First-principles data

C20H13Br2As (space group P-1) | rVV10 | min. optical phonon freq. at Γ (imag. as negative): 29.93 cm^-1
WNi2 (space group C2/m, no. 12) | PET-OMat-S (machine-learned potential) | volume per atom: 12.5 Å3/atom
Nb3WFe2 (space group P4/mmm, no. 123), ISPIN = 1 | vdW-DF-cx (remark: doubtful: it includes the strain energy of another functional's geometry) | total energy with respect to the ferromagnetically initialised solution: 24.61 meV per Fe atom
Eu2Zn7Al (space group P-4m2, no. 115) | MACE-MPA-0 (machine-learned potential) | volume per atom: 20.0 Å3/atom
Co4LiGaGe2 (space group P4/mmm, no. 123) | r2SCAN meta-GGA | volume per atom: 11.1 Å3/atom
MgGaF5 (space group C2/c, no. 15) | G0W0+BSE | lowest direct exciton binding energy: 1.953 eV | excitation energy of the lowest-lying bright excitonic state: 9.000 eV | index of refraction at 589 nm (excitons included): 1.405
W3Mo2Ru3 (space group Pm, no. 6), pressurized to 15 GPa | TM | near-Fermi-level density of states (DOS, window half-width ≈ 0.2 eV): 0.950 states/eV per atom
CSi4 (space group I41/amd, no. 141) | GFN1-xTB (tight binding) | C44: 77.51 GPa | ν (Hill average): 0.283 | H_V (empirical estimate): 9.143 GPa | speed of sound (longitudinal, polycrystalline): 9.105 km/s | polycrystalline shear wave velocity: 5.010 km/s | θ_D^el: 645.0 K
In5AlP5Sb (space group Pmm2, no. 25), +2% strain applied along the [100] axis | r2SCAN meta-GGA | volume per atom: 26.4 Å3/atom
RaSr2Cd6As6 (space group P-31m, no. 162) | DFT (PBEsol) (remark: doubtful: the gap is so narrow that the bands may be crossed or inverted) | computed band gap: 0.12 eV
Ca2CrO3I (space group P4/nmm) | rVV10 | formation energy: -2.55 eV per atom
Li3Hg2In3Se8 (space group P-4, no. 81) | PET-OMat-S (machine-learned potential) (remark: without LO-TO splitting) | highest phonon wavenumber at q = 0 (without LO–TO splitting): 321 cm^-1
Fe5Ga4Si (space group P4/mmm, no. 123) | BEEF-vdW | near-Fermi-level density of states (DOS, window half-width ≈ 0.2 eV): 1.014 states/eV per atom | near-E_F spin polarization: -58.97 % | max. atomic spin moment m_s: 0.766 μB
PbHg3Te4 (space group R3m, no. 160) | HSEsol | computed band gap: 0.52 eV
Cs3TaSe4 (space group I-42m, no. 121) | HSE06 hybrid DFT | computed band gap: 3.15 eV
ScTiPd6 (space group P4/mmm, no. 123), (001) biaxial strain, ε = +2% | r2SCAN meta-GGA | strain perpendicular to the (001) plane: -2.423 %
Hf3Rh (space group Cmcm, no. 63) | DFT-LDA | volume per atom: 18.7 Å3/atom
NiCrSb2 (space group P63/mmc), on the lattice of NiWSb2 | DFT (PBEsol) | net spin moment: 0.58 μ_B/atom
Pb4SnSe2Te3 (space group R-3m, no. 166), (0001) biaxial strain, ε = +1.5% | GFN1-xTB (tight binding) | volume per atom: 27.7 Å3/atom
Hf2TiPd4P4 (space group Pm, no. 6), -2.25% strain applied along the [001] axis | DFT (PBEsol) | energy difference ΔE with respect to the unstrained lattice: 6.125 meV/atom | uniaxial stress σ (positive in tension): -5.543 GPa
GaSc3N3As (space group P3m1) | r2SCAN meta-GGA | volume per atom: 16.2 Å3/atom
Na2MgSiS4 (space group I-42m, no. 121) | HSE06 hybrid DFT | m_e*: 0.28 m₀
Sr2AsBr (space group R-3m, no. 166), keeping the Sr2AsCl lattice | DFT (PBEsol) | C13: 28.45 GPa | C33: 47.34 GPa | C44: 27.70 GPa | ν (Hill average): 0.259 | speed of sound (longitudinal, polycrystalline): 3.896 km/s | polycrystalline shear wave velocity: 2.222 km/s
VTaO4 (space group P2/c, no. 13) | r2SCAN meta-GGA | volume per atom: 10.9 Å3/atom
MnCoNiAu6 (space group Cm) | SevenNet-0 (machine-learned potential) | formation energy: 0.06 eV per atom
Ga2BN3 (space group Imm2, no. 44), pressurized to 7.5 GPa | GAM (remark: without LO-TO splitting) | highest phonon wavenumber at q = 0 (without LO–TO splitting): 896 cm^-1
VPbO2 (space group R-3m), spins parallel | DFT (PBEsol) | net spin moment: 0.43 μ_B/atom
MnPd9Au2 (space group P4/mmm, no. 123) | PBEsol+DMFT | long-time d-shell moment in the paramagnet (maximum over sites): 4.150 μB | largest instantaneous d-electron local moment: 4.227 μB
fergusonite lanthanum orthoniobate (space group C2/c, no. 15) | HSE06 hybrid DFT (remark: doubtful) | directionally averaged hole effective mass (harmonic mean): 1.720 m₀
Ti5WC2 (space group Pm, no. 6) | r2SCAN meta-GGA | near-Fermi-level density of states (DOS, window half-width ≈ 0.2 eV): 0.696 states/eV per atom
CS2 (carbon bisulfide) (space group P42/mnm, no. 136), pressurized to 1 GPa | HSE06+D3 | ΔV/V_0: -16.93 %
monoclinic benzene (C6H6), (001) biaxial strain, ε = -1.5% | PBEsol+D3(BJ) | m_e*: 1.58 m₀